(111) CaF2 surface, ligand transfer F* + BCl3 → Cl* + BFCl2, which hands Cl to a top Ca atom (originally bonded to 7 F), lateral cell area of 1.52 nm² / r2SCAN+rVV10 (remark: the saddle may be that of another motion) / interatomic Cl-Ca distance in the activated complex (bond made by the reaction) 2.84 Å / interatomic B-F distance in the activated complex (bond made by the reaction) 1.40 Å / B-Cl separation at the saddle point (bond broken in the reaction) 1.94 Å / length of the shortest of 3 scissile F-Ca bonds in the transition-state geometry 2.33 Å / F–Ca separation at the saddle point (longest of 3 bonds broken in the reaction) 4.12 Å / lower bound on the barrier's imaginary frequency along the reaction coordinate at the transition state 28 cm^-1